DFT results

Q: What does revPBE give for the (100) surface of Pd2GeSi in Pmn21 (3.5 Å film)?
A: The density of states within about 0.2 eV of the Fermi level is 0.468 states/eV per atom.

Q: What does LDA give for a thin (0001)-oriented layer of AuMg₃ (thickness ≈ 8 Å, Mn substituted for the outermost Mg)?
A: The magnetic moment is 1.03 μB/atom.

Task: estimate the MACE-MPA-0 (machine-learned potential) result for Mn_V in VTi₂ZrC₄ in No. 47 (substitution level 1/4).
Answer: substitution energy 1.89 eV

Q: What does HSE06 give for As_S in Zn₃SSe₂ in No. 156 (substitution level 1/4) (remark: doubtful: the moment doesn't fit the electron count, so bands are partly filled on this k-mesh)?
A: The calculated widest gap near the Fermi level is 2.196 eV, the calculated gap between filled and empty levels is 0.000 eV, the net spin moment of the cell is 0.501 μB and the largest spin moment on one atom is 0.118 μB.

Task: estimate the PBEsol result for fluorite-type Ga₂Pt(110) surface (4.2 Å thick film).
Answer: surface energy 1.17 J/m2

Task: estimate the PET-OMat-S (machine-learned potential) result for a neutral Sb-on-As antisite (site 1 of 5) in In4Ga2As5Sb in P3m1 (36-atom cell, from the pure elements).
Answer: formation energy 0.13 eV

Task: estimate the r2SCAN+SOC result for NbTiSi₄ in No. 38.
Answer: density of states within about 0.4 eV of the Fermi level 0.372 states/eV per atom

Q: What does PBEsol give for the (11-20) surface of Cs2SnF6 in P-3m1 (6.3 Å film)?
A: The electron affinity is 2.20 eV.

Q: What does PBE give for neutral P_Zn in zinc tin phosphide in No. 115 (32-atom host supercell)?
A: The calculated gap between filled and empty levels is 0.000 eV.

Task: estimate the r2SCAN result for NbZr₃C₄(11-20) surface in No. 166 (8.2 Å thick film).
Answer: work function 3.38 eV

Task: estimate the PBEsol result for ZnGeSn2O6 in R3.
Answer: bulk modulus 164 GPa

Task: estimate the PBEsol result for zinc blende ZnSe(110) surface in No. 216 (6.0 Å thick film).
Answer: ionization potential 5.67 eV
As measured, the (110) surface of ZnSe (F-43m) has an ionisation energy of 6.82 eV ((110) face, photothreshold).

Task: estimate the PBE+D3(BJ) result for Sb_W in WNbSe₄ in No. 187 (substitution level 1/4).
Answer: substitution energy 3.55 eV

Task: estimate the SevenNet-l3i5 (machine-learned potential) result for t-hafnium oxide.
Answer: formation energy -3.50 eV/atom
As measured, HfO2 (monoclinic, P21/c) has a formation enthalpy of -1113 kJ/mol (298 K).

Q: What does LDA give for SnSi3 in Pmma?
A: The volume is 22.4 Å³/atom.

Q: What does r2SCAN+rVV10 give for Fe₆LiGe₄(0001) surface in No. 166 (19.1 Å thick film) (remark: doubtful)?
A: The work function is 4.98 eV.

Q: What does PBE give for a sheet of PtPdSe2S2 (remark: doubtful)?
A: The electron affinity is 4.38 eV.

Task: estimate the PBEsol result for Se_P in Mn₂BaP₂ in No. 139 (substitution level 1/10).
Answer: substitution energy 0.35 eV

Q: What does PBE give for ordered Ta₀.₂₅Nb₀.₇₅ in No. 225?
A: The density of states within about 0.4 eV of the Fermi level is 1.385 states/eV per atom, the highest zone-centre vibration of the computed cell is 202.9 cm⁻¹ and the energy of mixing from Nb and Ta in the Im-3m structure is -1.815 meV/atom.

Q: What does LDA give for As substituting for Ge in Si2CGe in P3m1 (1 in 9) (remark: doubtful: it includes the strain energy of another functional's geometry)?
A: The substitution energy is 0.07 eV.

Q: What does RPBE give for AlCoRhTi in No. 99?
A: The density of states within about 0.2 eV of the Fermi level is 0.635 states/eV per atom and the mean Fermi velocity is 2.650 10⁵ m/s.

Q: What does PBE give for neutral V_Ca in Pt₃Ca₂O₈ in No. 166 (26-atom host supercell) (remark: doubtful: the moment doesn't fit the electron count, so bands are partly filled on this k-mesh)?
A: The calculated widest gap near the Fermi level is 0.792 eV and the calculated gap between filled and empty levels is 0.000 eV.

Q: What does r2SCAN give for ThRh2Si2 in I4/mmm?
A: The formation energy is -1.15 eV/atom.

Q: What does PBE+D3(BJ) give for a two-dimensional structure of Bi₂Te₂Se in No. 166 (2 layers thick)?
A: The mean distance to the nearest neighbour is 3.050 Å, the height between the outermost atoms is 17.20 Å and the mean spacing of the layers is 9.957 Å.